Formula; Space group; System; Theory; Remark; Result
reaction Mo(N(CH3)2)(NH)* → Mo(HN(CH3)2)N* on Mo/N-terminated β-Mo2N(001); -; -; harmonic transition-state theory on RPBE//rev-vdW-DF2; the program warned about an electronic state; log10 k_r (s⁻¹) for the reverse reaction at 300 °C 4.0
WSi2; I4/mmm; Li on Si's site, rich limits set by the pure elements or spontaneous vacancies, ignoring other compounds; RPBE on r2SCAN geometries; "not checked against measurements; may not be converged with the cell's size"; "defect formation energy of dissolved Li, W-rich chemical potentials, bulk Li reference 0.17 eV; defect formation energy of dissolved Li, Si-rich chemical potentials, bulk Li reference 0.63 eV"